formula & symmetry & system & method & result \\
\hline
ZrNbZn & I4mm & - & PBEsol+DMFT & largest local d moment surviving at long times in the paramagnet 0.152 Bohr magnetons; maximum equal-time d-shell moment 1.771 Bohr magnetons; quasiparticle mass enhancement 1.077 \\
Co$_2$AlSi$_2$ & No. 164 & - & PBEsol+DMFT & largest local d moment surviving at long times in the paramagnet 0.000 Bohr magnetons; maximum equal-time d-shell moment 1.284 Bohr magnetons; quasiparticle mass enhancement 1.184 \\
In3NbS4 & I-43m & - & PBEsol+DMFT & largest local d moment surviving at long times in the paramagnet 0.000 Bohr magnetons; maximum equal-time d-shell moment 1.661 Bohr magnetons \\
NiBiSe & No. 31 & - & PBEsol+DMFT & largest local d moment surviving at long times in the paramagnet 0.142 Bohr magnetons; maximum equal-time d-shell moment 1.011 Bohr magnetons; quasiparticle mass enhancement 1.339 \\
TiSi$_3$C$_4$ & No. 25 & - & PBEsol+DMFT & largest local d moment surviving at long times in the paramagnet 0.000 Bohr magnetons; maximum equal-time d-shell moment 1.430 Bohr magnetons \\
LaFe$_2$C$_2$ & No. 139 & - & PBEsol+DMFT & largest local d moment surviving at long times in the paramagnet 0.192 Bohr magnetons; maximum equal-time d-shell moment 1.712 Bohr magnetons; quasiparticle mass enhancement 1.247 \\
AlB2-type CrB2 & P6/mmm & +2.25% biaxial strain in the (11-20) plane & PBEsol+DMFT & largest local d moment surviving at long times in the paramagnet 1.174 Bohr magnetons; maximum equal-time d-shell moment 2.217 Bohr magnetons; quasiparticle mass enhancement 2.887 \\
Y$_3$IrNi$_2$Al$_3$ & No. 189 & - & PBEsol+DMFT & largest local d moment surviving at long times in the paramagnet 0.026 Bohr magnetons; maximum equal-time d-shell moment 0.998 Bohr magnetons; quasiparticle mass enhancement 1.050 \\
Lu$_3$Ni$_2$Au & No. 123 & - & PBEsol+DMFT & largest local d moment surviving at long times in the paramagnet 0.065 Bohr magnetons; maximum equal-time d-shell moment 1.012 Bohr magnetons; quasiparticle mass enhancement 1.130 \\
Hf$_2$V$_2$C$_3$N & No. 47 & lattice parameters set to Hf$_2$Ta$_2$C$_3$N values & PBEsol+DMFT & largest local d moment surviving at long times in the paramagnet 0.280 Bohr magnetons; maximum equal-time d-shell moment 1.810 Bohr magnetons; quasiparticle mass enhancement 1.306 \\
Sc$_3$Ni$_2$Ga & No. 123 & - & PBEsol+DMFT & largest local d moment surviving at long times in the paramagnet 0.068 Bohr magnetons; maximum equal-time d-shell moment 1.020 Bohr magnetons; quasiparticle mass enhancement 1.148 \\
HfV2PtS8 & C2/m & on the lattice of HfSn2PtS8 & PBEsol+DMFT & largest local d moment surviving at long times in the paramagnet 1.033 Bohr magnetons; maximum equal-time d-shell moment 1.916 Bohr magnetons; quasiparticle mass enhancement 2.043 \\